According to ωB97M-V/SMD//B3LYP-D4, the wet-etch step in which aqueous HF2⁻ breaks the Si-O bond of the SiO2 cluster model Si(OH)2F-OSi(OH)3 (+1 explicit H2O, [etchant] = 1 M, associative route) (remark: this method missed its lab check; with so few waters the separated reactants lie too high, so the etchant seems too reactive) has an electronic energy of the reactant complex relative to the separated reactants of -82.2 kJ/mol, an electronic energy of the first transition state relative to the separated reactants (Si-F forms) of -57.8 kJ/mol, an electronic energy of the intermediate relative to the separated reactants (adduct) of -78.0 kJ/mol, an electronic energy of the second transition state relative to the separated reactants (Si-O breaks and H transfer) of -43.1 kJ/mol and an electronic energy of the product complex relative to the separated reactants of -101.8 kJ/mol.
At the ωB97M-V/SMD//B3LYP-D4 level, the aqueous cleavage of the Si-Si bond of Si(OH)2-Si on an edge of a ten-atom cage cut from silicon and capped with H, as on a (100) face (a cluster model of silicon) by OH⁻ with N(CH3)4⁺ (3 further explicit waters, etchant at 1 mol/L, its parts already together, associative path) (remark: this method missed its lab check) shows an electronic energy of the reactant complex relative to the separated reactants of -100.6 kJ/mol, an electronic energy of the first transition state relative to the separated reactants (Si-O forms) of -44.4 kJ/mol, an electronic energy of the first intermediate relative to the separated reactants (adduct) of -89.4 kJ/mol, an electronic energy of the second transition state relative to the separated reactants (Si-Si breaks) of -84.7 kJ/mol, an electronic energy of the second intermediate relative to the separated reactants (with the bond broken and a new group on the center) of -123.7 kJ/mol and an electronic energy of the third transition state relative to the separated reactants (H transfer) of -94.4 kJ/mol.
According to ωB97M-V/SMD//B3LYP-D4, the aqueous cleavage of the Zr-N bond of ZrF3-NHZr(OH)3 (a cluster model of the oxidised surface of a nitride of Zr) by OH⁻ (3 further explicit waters, etchant at 1 mol/L, hydrolysis) (remark: this method missed its lab check; includes the metal's uptake of water; the metal may hold too few waters; forms with a further bridge, which can be much lower, were left out) has an electronic energy of the reactant complex relative to the separated reactants of -312.0 kJ/mol.
According to ωB97M-V/SMD//B3LYP-D4, the aqueous cleavage of the Ti-O bond of Ti(OH)3-OTi(OH)3 (a cluster model of TiO2) by HF (1 further explicit water, etchant at 1 mol/L, a path on which the metal first binds the new group) (remark: this method missed its lab check; includes the metal's uptake of water; the metal may hold too few waters; forms with a further bridge, which can be much lower, were left out) has an electronic energy of the reactant complex relative to the separated reactants of -39.0 kJ/mol, an electronic energy of the first transition state relative to the separated reactants (Ti-F forms and H transfer) of -36.0 kJ/mol, an electronic energy of the intermediate relative to the separated reactants (with the bond whole and a new group other than water on the metal) of -96.1 kJ/mol, an electronic energy of the second transition state relative to the separated reactants (Ti-O breaks) of -56.0 kJ/mol and an electronic energy of the product complex relative to the separated reactants of -57.6 kJ/mol.